Relaxed structures from a DFT study of these cases:
- an O vacancy with added S near the interface of orthorhombic Hf0.5Zr0.5O2(100) on amorphous SiO2
- an O vacancy near the interface of orthorhombic Hf0.5Zr0.5O2(100) on amorphous SiO2

They can include metastable forms and reference structures, such as a clean host or a free molecule. Learned potentials proposed many of the starting structures, and made any amorphous part.

A periodic cell (Hf25O173SSi37Zr25, charge +4, net moment 2 μB), relaxed in r2SCAN:
261
Lattice="11.3069 0 0 0.0483 11.343 0 0 0 25.8547" pbc="T T T"
O 11.161 10.288 0.043
O 6.732 1.091 0.136
O 2.8 6.011 0.053
O 4.702 7.806 0.235
O 9.299 1.886 0.259
O 0.302 6.757 0.275
O 7.152 8.823 0.276
O 2.434 10.868 0.336
O 4.857 4.17 0.406
Zr 2.442 1.857 0.936
Zr 9.092 4.124 0.906
Hf 1.039 4.943 0.883
Zr 11.318 8.596 1.145
Zr 4.609 5.934 1.202
Zr 6.866 10.74 1.243
Hf 5.915 2.813 1.32
Hf 3.65 9.539 1.329
Hf 10.48 0.624 1.411
Hf 8.224 7.428 1.371
O 1.948 8.445 1.749
O 8.818 10.735 1.721
O 4.276 1.596 1.783
O 10.902 3.705 1.821
O 6.542 6.254 1.827
O 7.698 3.353 2.404
O 2.034 3.451 2.431
O 0.965 1.108 2.466
O 9.934 7.95 2.53
O 5.385 10.147 2.463
O 3.251 5.632 2.612
O 8.874 5.648 2.573
O 6.531 1.064 2.719
O 11.078 10.243 2.676
O 4.184 7.994 2.761
O 0.721 6.177 2.907
O 5.315 4.002 3.028
O 7.52 8.674 2.997
O 3.057 10.747 3.016
O 9.814 1.633 3.1
Zr 4.689 0.594 3.649
Zr 0.285 2.883 3.59
Zr 7.052 5.146 3.608
Zr 2.417 7.339 3.589
Zr 9.295 9.72 3.688
Hf 7.989 1.859 3.982
Hf 3.453 4.117 3.972
Hf 10.313 6.334 3.974
Hf 5.705 8.614 4.008
Hf 1.271 10.93 3.977
O 3.501 2.024 4.446
O 10.36 4.277 4.501
O 5.864 6.562 4.498
O 1.306 8.832 4.486
O 8.117 11.138 4.51
O 0.536 1.325 5.04
O 7.335 3.602 5.05
O 9.614 8.123 5.043
O 2.792 5.854 5.095
O 5.097 10.383 5.053
O 1.703 3.602 5.226
O 8.499 5.864 5.22
O 6.181 1.353 5.285
O 10.759 10.416 5.261
O 4.001 8.116 5.351
O 4.705 4.295 5.708
O 0.227 6.564 5.697
O 7.011 8.857 5.715
O 2.509 11.118 5.716
O 9.194 2.05 5.751
Zr 0.118 8.659 6.242
Zr 2.342 1.849 6.257
Zr 9.15 4.122 6.266
Zr 4.617 6.367 6.281
Zr 6.889 10.944 6.251
Hf 10.405 0.674 6.579
Hf 5.921 2.953 6.613
Hf 1.405 5.178 6.626
Hf 8.18 7.446 6.562
Hf 3.692 9.722 6.628
O 6.465 6.298 7.145
O 4.193 1.798 7.165
O 10.992 4.031 7.167
O 1.934 8.645 7.208
O 8.723 10.865 7.153
O 0.866 1.17 7.606
O 9.932 7.994 7.644
O 7.671 3.491 7.715
O 3.171 5.711 7.701
O 5.465 10.28 7.682
O 11.078 10.244 7.833
O 6.594 1.217 7.908
O 2.049 3.439 7.935
O 8.833 5.729 7.854
O 4.29 8.041 7.959
O 9.818 1.794 8.407
O 5.293 4.017 8.416
O 0.786 6.335 8.355
O 7.574 8.57 8.363
O 3.122 10.906 8.378
Zr 9.248 9.791 8.829
Zr 4.809 0.75 8.861
Zr 0.225 2.951 8.916
Zr 6.985 5.275 8.917
Zr 2.512 7.465 8.902
Hf 1.256 10.917 9.094
Hf 10.238 6.459 9.175
Hf 7.984 1.974 9.292
Hf 3.484 4.139 9.328
Hf 5.795 8.693 9.267
O 5.752 6.673 9.759
O 10.436 4.443 9.871
O 1.347 8.855 9.868
O 8.246 11.276 9.907
O 3.619 2.046 9.972
O 0.649 1.294 10.138
O 2.788 5.888 10.29
O 9.635 8.21 10.257
O 5.197 10.533 10.264
O 7.367 3.731 10.394
O 8.474 6.005 10.418
O 10.73 10.457 10.359
O 6.251 1.499 10.587
O 1.677 3.592 10.607
O 3.944 8.274 10.691
O 7.023 8.987 11.023
O 2.325 11.024 10.97
O 9.216 2.188 11.1
O 4.7 4.351 11.088
O 0.137 6.687 11.074
Zr 11.275 8.752 11.403
Zr 2.258 1.698 11.465
Zr 9.087 4.283 11.505
Zr 4.495 6.417 11.583
Zr 6.988 11.042 11.647
Hf 10.176 0.525 11.692
Hf 3.885 10.056 11.711
Hf 1.192 5.235 11.846
Hf 8.173 7.524 11.895
Hf 6.003 3.056 12.056
O 6.442 6.271 12.227
O 10.922 3.883 12.477
O 8.664 11.13 12.6
O 0.42 1.426 12.672
O 3.6 0.7 12.843
O 2.826 6.003 12.837
O 9.836 8.193 12.881
O 8.873 5.748 13.01
O 11.069 10.233 13.005
O 6.21 1.245 13.089
S 2.244 8.791 13.132
O 5.361 10.324 13.101
O 1.987 3.227 13.241
O 7.596 3.71 13.197
Si 0.365 2.843 13.451
O 4.569 3.253 13.495
O 4.674 7.427 13.483
O 7.329 8.123 13.648
Si 6.192 7.02 13.745
Si 4.957 0.466 13.78
O 0.734 5.635 13.856
Si 10.235 9.253 14.063
Si 7.983 5.007 14.19
Si 3.254 3.395 14.378
Si 2.188 5.982 14.422
O 2.372 9.54 14.523
O 6.634 5.782 14.706
O 11.105 2.615 14.876
O 0.063 8.522 14.968
O 3.031 4.8 15.113
O 9.083 9.635 15.11
O 4.826 0.6 15.384
O 2.911 2.224 15.43
O 8.891 4.842 15.494
O 2.251 7.179 15.518
Si 1.497 8.583 15.658
O 0.341 0.193 16.06
Si 11.097 1.716 16.226
Si 4.143 1.742 16.383
O 9.358 7.335 16.415
O 5.086 3.066 16.505
O 9.537 1.573 16.575
Si 8.996 8.92 16.601
Si 9.433 5.745 16.755
O 1.464 9.365 17.04
O 10.878 5.089 17.104
O 0.606 2.631 17.27
O 7.514 2.999 17.345
O 7.549 9.125 17.32
Si 0.273 10.477 17.314
O 10.171 9.684 17.439
Si 6.051 3.517 17.745
O 3.679 1.324 17.875
Si 8.758 2.141 17.873
Si 11.154 3.812 18.094
O 6.081 5.096 18.105
O 8.617 5.518 18.106
O 0.451 0.032 18.621
O 8.251 0.864 18.692
O 9.802 3.101 18.67
Si 6.938 8.889 18.837
O 5.551 2.696 19.039
Si 7.299 5.778 18.974
O 7.216 7.354 19.2
O 5.344 9.056 19.166
O 0.795 4.285 19.277
Si 4.234 1.821 19.357
O 1.306 6.902 19.671
O 7.697 9.91 19.824
Si 8.415 11.332 20.035
O 0.531 9.352 20.148
Si 0.159 10.907 20.142
O 4.674 0.523 20.178
Si 1.152 5.423 20.326
O 3.275 2.674 20.367
O 7.445 5.066 20.409
O 3.047 8.758 20.499
O 9.925 11.073 20.473
Si 1.538 8.206 20.612
Si 4.655 8.817 20.631
O 2.56 5.096 21.021
O 0.932 0.469 21.166
O 7.724 0.863 21.201
O 5.046 4.414 21.169
O 5.189 7.456 21.335
Si 3.554 3.909 21.418
O 0.027 5.506 21.504
Si 6.553 4.63 21.677
O 5.077 9.94 21.729
Si 4.657 0.16 21.761
O 1.095 7.819 22.139
O 7.152 3.264 22.269
O 3.213 0.373 22.393
Si 7.138 1.669 22.429
Si 1.655 0.648 22.573
O 5.646 1.085 22.645
Si 0.352 6.49 22.742
O 6.49 5.781 22.832
Si 5.44 7.009 22.862
O 3.424 3.624 23.024
O 1.388 2.124 23.186
O 4.029 6.588 23.553
O 10.349 6.731 23.646
O 8.072 1.401 23.742
O 1.5 5.859 23.713
O 1.184 10.903 23.676
O 6.033 8.214 23.795
Si 2.533 2.832 24.114
Si 2.689 6.677 24.431
O 2.268 8.245 24.838
O 3.33 1.728 24.982
Si 7.93 1.915 25.236
Si 10.149 6.447 25.234
Si 5.753 8.735 25.275
Si 1.117 11.101 25.253
O 1.889 3.572 25.484
O 10.645 4.778 25.487
O 7.428 3.417 25.615
O 5.162 10.193 25.703
O 0.607 1.232 25.798
O 8.614 5.915 25.812
O 9.668 8.008 25.832

A periodic cell (Hf25O173SSi37Zr25, charge +4), relaxed in r2SCAN:
261
Lattice="11.3069 0 0 0.0483 11.343 0 0 0 25.8547" pbc="T T T"
O 11.152 10.292 0.01
O 6.702 1.066 0.119
O 2.819 6.024 0.134
O 4.893 7.681 0.21
O 9.274 1.857 0.256
O 0.283 6.756 0.299
O 7.218 8.834 0.266
O 4.833 4.093 0.4
O 2.413 10.93 0.366
Zr 2.425 1.835 0.9
Zr 9.093 4.095 0.885
Hf 1.053 4.948 0.859
Hf 3.515 9.298 1.021
Zr 11.273 8.604 1.12
Zr 4.612 5.849 1.211
Zr 6.811 10.706 1.227
Hf 5.906 2.76 1.316
Hf 10.453 0.6 1.394
Hf 8.209 7.388 1.367
O 8.782 10.708 1.732
O 4.247 1.57 1.77
O 10.897 3.676 1.804
O 6.558 6.178 1.837
O 1.824 8.441 1.893
O 7.684 3.313 2.405
O 2.026 3.408 2.425
O 5.344 10.089 2.422
O 0.925 1.08 2.453
O 9.911 7.914 2.525
O 8.88 5.593 2.566
O 6.497 1.022 2.708
O 3.254 5.585 2.655
O 4.147 7.934 2.653
O 11.04 10.216 2.662
O 0.707 6.1 2.934
O 5.296 3.957 3.026
O 7.484 8.609 3.001
O 3.01 10.71 3.035
O 9.781 1.602 3.1
Zr 4.606 0.504 3.571
Zr 0.269 2.837 3.556
Zr 7.035 5.096 3.591
Zr 2.406 7.305 3.563
Zr 9.252 9.685 3.657
Hf 10.294 6.286 3.95
Hf 5.634 8.576 3.932
Hf 1.25 10.87 3.941
Hf 7.946 1.81 3.962
Hf 3.424 4.056 3.967
O 3.466 1.953 4.458
O 10.338 4.223 4.519
O 5.803 6.51 4.474
O 1.268 8.777 4.537
O 8.069 11.088 4.505
O 0.508 1.266 5.031
O 9.573 8.073 5.034
O 5.047 10.324 5.039
O 7.307 3.546 5.06
O 2.742 5.791 5.11
O 1.664 3.542 5.223
O 8.456 5.819 5.199
O 10.691 10.365 5.236
O 6.145 1.295 5.285
O 3.924 8.065 5.289
O 4.67 4.224 5.714
O 0.159 6.495 5.722
O 6.947 8.796 5.709
O 9.156 1.998 5.76
O 2.448 11.055 5.756
Zr 2.319 1.786 6.234
Zr 9.132 4.07 6.231
Zr 4.579 6.303 6.226
Zr 0.06 8.602 6.204
Zr 6.833 10.888 6.21
Hf 10.374 0.62 6.528
Hf 8.13 7.395 6.523
Hf 5.887 2.868 6.604
Hf 1.354 5.11 6.606
Hf 3.648 9.658 6.586
O 6.438 6.23 7.121
O 8.662 10.824 7.128
O 4.146 1.733 7.202
O 10.95 3.921 7.221
O 1.875 8.647 7.261
O 0.819 1.102 7.612
O 9.857 7.96 7.647
O 7.669 3.402 7.728
O 3.124 5.633 7.676
O 5.41 10.207 7.679
O 8.817 5.664 7.822
O 11.01 10.183 7.772
O 6.543 1.156 7.927
O 1.983 3.348 7.921
O 4.255 7.946 7.886
O 0.746 6.324 8.334
O 5.287 3.961 8.396
O 7.513 8.521 8.409
O 3.097 10.804 8.449
O 9.809 1.656 8.465
Zr 9.166 9.777 8.791
Zr 4.777 0.629 8.907
Zr 0.191 2.828 8.937
Zr 6.992 5.195 8.859
Zr 2.472 7.412 8.873
Hf 1.194 10.779 8.971
Hf 10.196 6.438 9.138
Hf 3.445 4.009 9.216
Hf 5.701 8.651 9.19
Hf 7.942 1.919 9.279
O 5.765 6.576 9.721
O 3.567 1.925 9.937
O 10.47 4.424 9.864
O 1.353 8.887 9.912
O 8.076 11.183 9.877
O 0.877 1.02 10.238
O 2.744 5.743 10.2
O 9.517 8.204 10.262
O 10.646 10.448 10.314
O 5.141 10.452 10.342
O 7.376 3.694 10.423
O 8.467 5.959 10.395
O 3.915 8.058 10.539
O 6.221 1.521 10.634
O 1.642 3.493 10.61
O 9.315 2.18 11.04
O 4.624 4.187 11.007
O 0.105 6.717 10.994
O 6.65 8.852 11.237
Zr 4.51 6.192 11.409
Zr 11.197 8.757 11.371
Zr 2.37 1.743 11.548
Zr 9.118 4.264 11.488
Hf 10.272 0.545 11.703
Zr 6.946 11.184 11.675
Hf 1.197 5.272 11.754
O 2.735 10.568 11.806
Hf 8.154 7.466 11.858
Hf 4.568 9.297 12.018
Hf 6.039 3.151 12.134
O 6.407 6.046 12.229
O 10.954 3.956 12.481
O 8.656 11.23 12.527
O 0.506 1.51 12.706
O 2.845 6.143 12.687
O 9.76 8.254 12.843
S 2.229 9.41 12.763
O 3.776 1.307 12.935
O 8.879 5.79 12.986
O 10.969 10.313 12.967
O 6.325 1.412 13.174
O 2.046 3.424 13.21
O 7.722 3.709 13.238
O 4.785 7.581 13.233
O 5.393 10.564 13.307
Si 0.446 2.95 13.45
O 4.709 3.714 13.588
O 7.329 8.014 13.631
O 0.73 5.913 13.701
Si 6.203 6.907 13.68
Si 4.997 0.739 13.856
Si 10.171 9.31 14.027
Si 8.046 5.03 14.212
Si 2.194 6.246 14.245
O 2.199 10.03 14.23
Si 3.312 3.68 14.37
O 6.633 5.743 14.717
O 0.088 8.621 14.829
O 11.198 2.815 14.887
O 2.963 5.093 15.057
O 2.433 7.599 15.097
O 9.04 9.656 15.102
O 2.955 2.522 15.43
Si 1.565 8.924 15.361
O 4.859 0.874 15.454
O 8.957 4.956 15.517
O 0.301 0.366 15.984
Si 11.099 1.889 16.215
Si 4.138 2.01 16.425
O 9.449 7.415 16.448
O 9.524 1.8 16.51
O 5.067 3.332 16.601
Si 9.047 8.986 16.624
Si 9.485 5.833 16.81
O 1.552 9.591 16.802
O 10.915 5.167 17.185
Si 0.331 10.624 17.218
O 0.617 2.725 17.31
O 7.506 3.148 17.386
O 7.619 9.159 17.378
O 10.251 9.795 17.365
Si 6.062 3.675 17.846
O 3.64 1.523 17.878
Si 8.755 2.265 17.858
O 8.636 5.615 18.139
Si 11.171 3.882 18.173
O 6.111 5.237 18.263
O 0.526 0.156 18.538
O 8.28 0.931 18.603
O 9.8 3.174 18.707
Si 6.983 8.95 18.894
O 5.576 2.761 19.082
Si 7.376 5.883 19.093
O 5.37 9.009 19.157
Si 4.236 1.906 19.374
O 0.792 4.298 19.389
O 7.368 7.46 19.35
O 1.277 6.91 19.676
O 7.641 10.066 19.845
O 0.599 9.413 19.92
Si 8.41 0.099 19.977
Si 0.215 10.962 20.036
O 4.645 0.548 20.113
O 9.972 11.098 20.337
O 3.298 2.732 20.416
Si 1.203 5.46 20.4
O 7.529 5.13 20.506
Si 1.509 8.261 20.545
O 3.048 8.739 20.475
Si 4.653 8.79 20.617
O 2.664 5.188 21.001
O 0.969 0.452 21.132
O 7.878 1.047 21.141
O 5.115 4.418 21.201
O 5.178 7.442 21.349
Si 3.604 3.974 21.448
O 0.165 5.539 21.644
Si 4.673 0.169 21.695
Si 6.601 4.67 21.749
O 5.081 9.949 21.671
O 0.937 8.009 22.05
O 3.251 0.399 22.37
Si 7.193 1.71 22.404
O 7.198 3.312 22.358
Si 1.688 0.661 22.543
O 5.71 1.087 22.53
Si 0.381 6.666 22.786
O 6.476 5.806 22.901
Si 5.438 7.048 22.895
O 3.422 3.704 23.046
O 1.417 2.146 23.134
O 8.072 1.364 23.737
O 4.051 6.729 23.66
O 10.329 6.774 23.651
O 6.139 8.263 23.737
O 1.205 10.932 23.655
O 1.548 6.276 23.829
Si 2.535 2.858 24.094
Si 2.767 6.974 24.634
O 3.323 1.739 24.953
Si 7.907 1.885 25.226
Si 10.141 6.437 25.227
O 2.58 8.493 25.182
Si 5.847 8.699 25.235
Si 1.113 11.113 25.231
O 1.869 3.581 25.453
O 10.648 4.774 25.47
O 7.417 3.389 25.612
O 5.176 10.122 25.643
O 0.576 1.239 25.776
O 8.608 5.888 25.805
O 9.642 7.989 25.83

A periodic cell (Hf25O173SSi37Zr25, charge +3, net moment 1 μB), relaxed in r2SCAN:
261
Lattice="11.3069 0 0 0.0483 11.343 0 0 0 25.8547" pbc="T T T"
O 11.159 10.298 0.032
O 6.709 1.084 0.127
O 2.839 6.03 0.123
O 9.285 1.867 0.237
O 4.915 7.685 0.216
O 0.307 6.778 0.294
O 7.24 8.848 0.259
O 4.858 4.114 0.377
O 2.425 10.937 0.356
Zr 2.429 1.848 0.908
Zr 9.104 4.111 0.885
Hf 1.074 4.97 0.869
Hf 3.538 9.314 1.017
Zr 11.286 8.613 1.145
Zr 4.628 5.855 1.22
Zr 6.824 10.716 1.228
Hf 5.915 2.781 1.313
Hf 10.458 0.619 1.4
Hf 8.223 7.408 1.375
O 8.79 10.736 1.734
O 4.257 1.6 1.765
O 10.908 3.695 1.795
O 6.574 6.207 1.834
O 1.848 8.46 1.875
O 0.935 1.102 2.448
O 7.693 3.335 2.393
O 2.033 3.431 2.417
O 5.345 10.108 2.405
O 9.918 7.936 2.537
O 3.239 5.61 2.636
O 8.89 5.62 2.571
O 6.502 1.04 2.715
O 4.159 7.957 2.661
O 11.045 10.241 2.674
O 0.713 6.136 2.927
O 5.301 4.016 2.995
O 7.497 8.652 2.989
O 3.021 10.742 3.02
O 9.791 1.632 3.089
Zr 4.612 0.526 3.579
Zr 0.274 2.866 3.559
Zr 7.052 5.131 3.594
Zr 2.417 7.339 3.573
Zr 9.269 9.708 3.676
Hf 5.652 8.607 3.937
Hf 1.266 10.898 3.946
Hf 7.96 1.834 3.964
Hf 3.437 4.095 3.964
Hf 10.309 6.316 3.966
O 3.494 1.999 4.447
O 10.344 4.255 4.497
O 5.836 6.547 4.471
O 1.274 8.813 4.516
O 8.104 11.12 4.513
O 0.523 1.3 5.023
O 7.321 3.576 5.037
O 9.59 8.108 5.045
O 5.079 10.355 5.033
O 2.771 5.829 5.098
O 1.68 3.582 5.209
O 8.479 5.849 5.223
O 6.18 1.32 5.299
O 3.965 8.095 5.297
O 10.718 10.399 5.261
O 9.18 2.032 5.744
O 4.705 4.275 5.689
O 0.191 6.544 5.708
O 6.98 8.833 5.698
O 2.488 11.096 5.719
Zr 2.316 1.823 6.223
Zr 9.145 4.101 6.238
Zr 4.611 6.346 6.241
Zr 0.081 8.648 6.228
Zr 6.882 10.912 6.233
Hf 10.383 0.65 6.562
Hf 5.917 2.92 6.587
Hf 1.382 5.163 6.597
Hf 8.154 7.442 6.554
Hf 3.677 9.701 6.592
O 6.462 6.27 7.131
O 4.164 1.804 7.175
O 10.966 4.009 7.161
O 1.926 8.611 7.179
O 8.702 10.852 7.167
O 0.837 1.156 7.599
O 7.674 3.464 7.707
O 3.151 5.684 7.662
O 9.899 7.986 7.654
O 5.44 10.265 7.675
O 11.061 10.224 7.837
O 6.569 1.207 7.929
O 2.005 3.411 7.901
O 8.835 5.719 7.878
O 4.293 8.012 7.935
O 0.757 6.333 8.347
O 9.794 1.775 8.412
O 5.303 4.017 8.367
O 7.548 8.582 8.375
O 3.096 10.87 8.362
Zr 4.778 0.719 8.846
Zr 2.463 7.477 8.843
Zr 0.179 2.942 8.904
Zr 7.035 5.223 8.872
Zr 9.242 9.768 8.855
Hf 1.226 10.931 9.086
Hf 3.474 4.062 9.207
Hf 10.225 6.489 9.21
Hf 7.972 1.943 9.304
Hf 5.761 8.725 9.251
O 5.825 6.664 9.728
O 1.326 8.86 9.839
O 3.582 2.02 9.93
O 10.413 4.457 9.873
O 8.209 11.255 9.925
O 0.621 1.308 10.136
O 2.79 5.827 10.19
O 9.647 8.206 10.277
O 5.154 10.519 10.275
O 7.393 3.716 10.399
O 10.723 10.469 10.388
O 8.425 6.025 10.494
O 6.239 1.491 10.614
O 1.667 3.592 10.585
O 3.968 8.241 10.648
O 4.746 4.281 10.958
O 2.278 11.052 10.952
O 9.271 2.219 11.111
O 0.195 6.683 11.088
O 6.975 8.955 11.088
Zr 4.563 6.296 11.3
Zr 11.315 8.766 11.444
Zr 2.236 1.711 11.45
Zr 9.119 4.298 11.508
Hf 10.169 0.524 11.74
Hf 3.777 10.027 11.716
Zr 6.932 11.026 11.664
Hf 1.352 5.266 11.788
Hf 8.068 7.514 12.042
Hf 6.031 3.028 12.073
O 6.2 6.27 12.435
O 11 4.111 12.575
O 8.601 11.202 12.607
O 0.398 1.552 12.669
O 3.087 5.934 12.73
O 3.548 0.729 12.819
O 9.771 8.222 12.9
O 8.8 5.751 13.044
O 11.01 10.272 13.027
O 6.146 1.219 13.111
S 2.252 8.65 13.062
O 5.264 10.299 13.107
O 2.017 3.37 13.239
O 7.669 3.639 13.219
O 4.587 3.312 13.446
Si 0.408 2.961 13.458
Si 4.87 0.449 13.779
O 1.331 6.022 13.776
O 7.143 8.009 13.809
Si 6.066 6.844 14.03
Si 10.244 9.255 14.092
Si 8.042 4.914 14.246
Si 3.3 3.551 14.368
O 4.531 7.123 14.358
O 2.254 9.674 14.38
Si 2.974 6.418 14.47
O 6.686 5.581 14.841
O 11.167 2.772 14.895
O 0.069 8.512 14.981
O 3.261 4.949 15.124
O 9.055 9.623 15.105
O 4.715 0.619 15.376
O 2.905 2.378 15.407
O 9.042 4.838 15.494
Si 1.556 8.736 15.594
O 2.38 7.369 15.678
O 0.286 0.318 16.017
Si 11.1 1.848 16.226
Si 4.088 1.8 16.366
O 9.53 1.741 16.543
O 5.109 3.059 16.512
O 9.36 7.353 16.454
Si 8.995 8.942 16.61
Si 9.459 5.768 16.794
O 1.469 9.556 16.964
O 10.896 5.162 17.231
O 0.612 2.715 17.308
O 7.545 9.135 17.326
Si 0.243 10.593 17.267
O 7.504 3.02 17.424
O 10.164 9.751 17.406
O 3.589 1.386 17.849
Si 6.026 3.51 17.785
Si 8.777 2.184 17.903
O 8.553 5.499 18.072
Si 11.162 3.857 18.186
O 6.029 5.086 18.167
O 0.347 0.182 18.572
O 8.348 0.843 18.665
O 9.806 3.13 18.732
Si 6.93 8.89 18.84
O 5.511 2.651 19.045
Si 7.275 5.778 18.989
O 7.231 7.359 19.202
O 5.336 9.03 19.169
Si 4.162 1.82 19.345
O 0.777 4.283 19.405
O 1.274 6.909 19.681
O 7.674 9.93 19.819
O 0.636 9.431 19.905
Si 8.448 11.322 20.024
O 4.563 0.487 20.131
Si 0.166 10.95 20.077
O 3.24 2.688 20.374
O 7.461 5.082 20.428
Si 1.198 5.455 20.398
Si 1.508 8.261 20.547
O 3.052 8.72 20.522
O 9.938 10.993 20.492
Si 4.656 8.79 20.641
O 2.667 5.166 20.974
O 0.941 0.467 21.138
O 7.771 0.895 21.164
O 5.091 4.336 21.167
O 5.208 7.439 21.349
Si 3.573 3.924 21.412
Si 4.629 0.151 21.721
Si 6.576 4.617 21.695
O 0.175 5.54 21.653
O 5.083 9.94 21.71
O 0.905 8.026 22.041
O 7.214 3.264 22.279
O 3.206 0.361 22.398
Si 7.15 1.667 22.399
O 5.639 1.112 22.544
Si 1.648 0.654 22.558
Si 0.384 6.677 22.789
O 6.47 5.749 22.854
Si 5.462 7.017 22.889
O 3.394 3.674 23.013
O 1.388 2.139 23.149
O 8.038 1.354 23.733
O 4.074 6.713 23.654
O 10.336 6.785 23.656
O 6.183 8.21 23.746
O 1.158 10.927 23.663
O 1.568 6.301 23.814
Si 2.519 2.854 24.094
Si 2.792 6.981 24.628
O 3.317 1.744 24.95
Si 7.911 1.896 25.221
Si 10.158 6.453 25.236
O 2.623 8.504 25.162
Si 5.871 8.692 25.23
Si 1.113 11.118 25.242
O 1.872 3.593 25.451
O 10.665 4.796 25.473
O 7.432 3.405 25.596
O 5.199 10.121 25.616
O 0.582 1.247 25.778
O 8.621 5.905 25.808
O 9.661 8.002 25.84
